Simulation summary

Compound; Symmetry; Method; Shear modulus [GPa]; Young's modulus [GPa]
RbBa7Hf8N16; Amm2; r2SCAN meta-GGA; 41; 109